| crystal | symmetry | case | theory | remark | result | lab value |
|---|---|---|---|---|---|---|
| wurtzite zinc telluride | - | - | Stillinger-Weber (force field) | - | G_Hill 20.11 GPa; modulus of elasticity (Hill average) 53.35 GPa; second-order elastic constant C11 79.44 GPa; second-order elastic constant C12 38.50 GPa; second-order elastic constant C13 35.95 GPa; second-order elastic constant C33 81.79 GPa | ZnTe (F-43m): shear modulus = 23.5 GPa, Young's modulus = 61.1 GPa |
| BaCd2P2 | P-3m1 | - | DFT (PBE) | - | G_Hill 32.12 GPa; modulus of elasticity (Hill average) 79.73 GPa; second-order elastic constant C11 99.57 GPa; second-order elastic constant C12 27.93 GPa; second-order elastic constant C13 29.21 GPa | - |
| FePd3Ni3Al | P-4m2 | - | PET-OMat-S (machine-learned potential) | - | G_Hill 63.07 GPa; modulus of elasticity (Hill average) 166.3 GPa; second-order elastic constant C11 196.4 GPa; second-order elastic constant C12 130.7 GPa; second-order elastic constant C13 128.4 GPa; second-order elastic constant C33 204.8 GPa | - |
| Ba2SrNb3O9 | P4/mmm | - | SevenNet-l3i5 (machine-learned potential) | - | G_Hill 74.35 GPa; modulus of elasticity (Hill average) 194.3 GPa; Poisson's ratio ν_H in the Hill approximation 0.307; longitudinal sound velocity v_l (polycrystalline) 6.584 km/s; polycrystalline shear wave velocity 3.476 km/s; Debye temperature from elastic constants 478.6 K | - |
| PbSi2N4 | Pm | - | GFN1-xTB (tight binding) | - | G_Hill 56.91 GPa; modulus of elasticity (Hill average) 147.9 GPa | - |
| Al3AsSb2 | Imm2 | - | DFT (PBEsol) | - | G_Hill 31.88 GPa; modulus of elasticity (Hill average) 81.12 GPa; Poisson's ratio ν_H in the Hill approximation 0.272; empirically estimated Vickers hardness 4.815 GPa; longitudinal sound velocity v_l (polycrystalline) 4.980 km/s | - |
| TiCu | Pm-3m | cell parameters taken from ScCu | DFT (PBE) | - | G_Hill 27.14 GPa; modulus of elasticity (Hill average) 70.15 GPa; second-order elastic constant C11 75.57 GPa; second-order elastic constant C12 46.66 GPa; second-order elastic constant C44 41.33 GPa; highest spin moment of any atom 0.578 Bohr magnetons | unstrained TiCu (amorphous): Young's modulus = 96.7 GPa (293 K) |
| ordered Mg0.5Zn0.5SiO3 | R3 | - | MACE-MPA-0+D3(BJ) (machine-learned potential) | - | G_Hill 99.48 GPa; modulus of elasticity (Hill average) 255.4 GPa; second-order elastic constant C11 415.4 GPa; second-order elastic constant C12 151.1 GPa; second-order elastic constant C13 87.14 GPa; second-order elastic constant C33 321.0 GPa | - |
| tungsten mononitride (WN) | P63mc | - | SevenNet-0 (machine-learned potential) | - | G_Hill 40.93 GPa; modulus of elasticity (Hill average) 117.3 GPa; second-order elastic constant C11 367.6 GPa; second-order elastic constant C12 226.5 GPa; second-order elastic constant C13 218.9 GPa; second-order elastic constant C33 644.4 GPa | WN (phase not stated): Young's modulus = 390 GPa (single crystal) |
| rock-salt yttrium nitride | - | - | PET-OMAD-S (machine-learned potential) | - | G_Hill 121.2 GPa; modulus of elasticity (Hill average) 289.1 GPa; second-order elastic constant C11 329.0 GPa; second-order elastic constant C12 70.61 GPa; second-order elastic constant C44 116.2 GPa; Poisson's ratio ν_H in the Hill approximation 0.193 | - |
| Sr2ZrSnO6 | Pmm2 | - | rigid-ion Morse (force field) | doubtful | G_Hill 97.42 GPa; modulus of elasticity (Hill average) 245.0 GPa; second-order elastic constant C11 349.2 GPa; second-order elastic constant C12 78.58 GPa; second-order elastic constant C13 80.13 GPa; second-order elastic constant C33 338.6 GPa | - |
| LiAgCl2 | R3m | - | PET-OMat-S+D3(BJ) (machine-learned potential) | - | G_Hill 4.13 GPa; modulus of elasticity (Hill average) 11.82 GPa; second-order elastic constant C11 29.84 GPa; second-order elastic constant C12 22.61 GPa; second-order elastic constant C13 26.32 GPa; second-order elastic constant C33 52.96 GPa | - |